First-principles data

According to PBEsol, tetragonal Sc4AsTe4 (I4/m) has a calculated E_gap of 0.00 eV.

According to HSE06, orthorhombic MnTe2 (Cmce) (+0.8% biaxial strain parallel to (001)) has a calculated E_gap of 0.00 eV.

At the HSE06+D3 level, C9H8ClNO3 (P-1) (at 6 GPa) shows a calculated E_gap of 3.73 eV.

At the GLLB-SC level, spinel CdAl2O4 (external pressure of 4 GPa) shows a calculated E_gap of 5.17 eV.